Ruddlesden-Popper form of Ba4Ti3O10, (001)-oriented film under +2% biaxial strain, space group Fmm2 (No. 42) / LDA (remark: not checked against measurements) / strain energy relative to the stress-free cell: 110.1 meV per formula unit / mean in-plane stress (positive if tensile): 3.5 GPa